DFT results

DFT (r2SCAN) predicts that an H at an O vacancy site in amorphous In Ga oxide with In and Ga in the atomic ratio 1:2 (q = 0, d(H–In) = 1.84, 2.05 Å, d(H–Ga) = 2.19 Å, nearest H···O = 2.64 Å) (remark: a learned potential made the glass) has a net charge on H by Bader partitioning of -0.46 e.

r2SCAN on r2SCAN+rVV10 geometries gives a surface In atom (bonded to 4 O; 0.7 Å below the adsorbate-free surface's top heavy atom) beside reacted GaEt3 (split into C4H10Ga (on O) and C2H5 (on Ga)) on bare amorphous InGaZnO4 (coverage 0.86 per nm²) (remark: one small patch, and a learned potential made the glass; other products may be lower) a ground-state q_Bader(In) of 1.82 e and a q_Bader(In) with the core hole (hole charge included) of 2.21 e.

r2SCAN+rVV10 gives a surface Mo atom (bonded to 10 Mo, and to Cl and Ti of the adsorbate; 1.1 Å below the adsorbate-free surface's top heavy atom) beside reacted TiCl4 (split into Cl2Ti (on Mo and O) and 2 × Cl (on Mo)) on Mo(110)-(2×1) with 0.5 ML of O in threefold hollow sites (at a coverage of 0.89/nm²) (remark: other products may be lower) a d_min(Mo–Mo) of 2.53 angstrom, a largest bond length d(Mo–Mo) of 3.26 angstrom, a Mo–Cl bond length to the adsorbate of 2.53 angstrom and a Mo–Ti bond length to the adsorbate of 3.13 angstrom.

r2SCAN+rVV10 gives MoO2Cl2 on bare beta-Ga2O3(010) (non-dissociative adsorption, θ = 0.73 nm⁻²) (remark: the surface is metastable, as it has a lower form; at best metastable, as a reacted form is lower in r2SCAN+rVV10) a deformation energy of the surface of 2.95 eV, an adsorbate preparation energy of 3.88 eV, an interaction energy of adsorbate and substrate frozen in their adsorbed geometries of -10.16 eV, an adsorption energy contribution from nonlocal vdW correlation of -0.52 eV, a ΔZPE_ads of 0.05 eV and a maximum harmonic frequency of the adsorbate of 1025 1/cm.

HSE06 (relaxed in HSE06) + transition-state theory with r2SCAN prefactors predicts that O-site vacancy in amorphous quaternary In–Ga–Zn–O, In:Ga:Zn = 2:1:1 (realization no. 3 of the 171-atom cell) (remark: a learned potential made the glass; not checked against measurements; the highest saddle's energy is only estimated) has a log D (base 10, D in cm²/s) for the +2 charge state at 100 °C of -17.7, a log D (base 10, D in cm²/s) for the +2 charge state at 200 °C of -14.0, a log D (base 10, D in cm²/s) for the +2 charge state at 300 °C of -11.6 and a log D (base 10, D in cm²/s) for the +2 charge state at 400 °C of -9.9.

r2SCAN + a Boltzmann size-effect model gives CaCu5-type SrCu5 ((11-20) single crystal, transport along [0001], fully diffuse surface scattering (p = 0)) (remark: not checked against measurements; its bulk resistivity comes from a calculation that missed its lab check) a resistivity of a 5 nm wide square wire at 295 K of 17.3 μΩ cm, a resistivity of a 10 nm wide square wire at 295 K of 11.9 μΩ cm and a resistivity of a 20 nm wide square wire at 295 K of 9.23 μΩ cm.

B2GP-PLYP-D3(BJ)//ωB97X-D3(BJ) predicts that the gas-phase ion-pair formation e⁻ + W(OH)3 → W(OH)2⁺ + OH⁻ + e⁻ (remark: not checked against measurements; a ground state's spin is unsure) has a thermodynamic threshold (T = 0 K) of 9.48 eV.

PBEsol ΔSCF on r2SCAN+rVV10 geometries predicts that a C atom (bonded to 3 H and C; one of 2 alike) of intact adsorbed AlMe2(OiPr) on α-SiO2(0001) (quartz) with 9.7 geminal Si–OH groups per nm² (at a coverage of 0.70/nm²) (remark: not checked against measurements) has a C 1s binding energy minus that of C bonded to 3 H and one C in gaseous AlMe2(OiPr) of -0.51 eV.

hybrid DFT (HSE06) gives a Cl_{C}-v_{Si} pair in 4H-silicon carbide (P63mc) (4H polytype, charge 0, spin 1/2, on the hexagonal site of C and the quasi-cubic site of Si, about C1 symmetry, nucleus: Cl with 3 Si at 2.26 to 2.28 Å, part of the defect, 3.02 Å from the atom with the most spin) (remark: the isotropic part lacks core polarization; in a test radical the isotropic part was over 25% off the all-electron value) a Fermi contact term for ³⁵Cl of -4.64 MHz and a ³⁵Cl dipolar hyperfine constant T (A∥ = a_iso + 2T) of 0.78 MHz.

RPBE//rev-vdW-DF2 predicts that atomic F adsorbed on Si-terminated IrSi(011) (axes b < a < c) precovered with 5.7 F per nm² (surface cell area 1.57 nm²) (remark: the same calculation in rev-vdW-DF2 missed its lab check on clean surfaces; the surface itself rearranges; an adsorbed state may be short-lived) has a binding energy to the surface (negative if bound) of -3.82 eV and a coverage-induced change in adsorption energy from the clean surface (positive if weaker) of 1.28 eV.

ωB97X-D3(BJ) predicts that gaseous MoCl3(OEt)⁺ (doublet, cation of: trichloro(ethoxo)molybdenum) has a distance from the Mo centre to the nearest ligand Cl atom of 2.170 angstrom, a max. central atom-ligand distance d(Mo-Cl) of 2.182 angstrom, a r(Mo-O) of 1.749 angstrom, a smallest Cl–Mo–Cl bond angle of 103 deg, a maximum bond angle θ(Cl-Mo-Cl) of 110 deg and a smallest angle between Mo–Cl and Mo–O bonds at the same Mo atom of 104 deg.

DFT (LDA) gives rs-MgO (16-f.u. supercell, 2 Mg replaced with Be) (one quasi-random cell, (111) film at -2% biaxial strain, space group P1, pseudocubic axes a ≤ b ≤ c, single domain at 0 K and fixed strain) (remark: the same calculation in r2SCAN+rVV10 missed its lab check; r2SCAN+rVV10 misses the rise in permittivity seen in real (Be,Mg)O films) a mean static relative permittivity of 9.92, a static out-of-plane permittivity of 9.54, a static dielectric tensor component εaa of 10.5, a static dielectric tensor component εbb of 9.52 and a c-axis static dielectric constant of 9.70.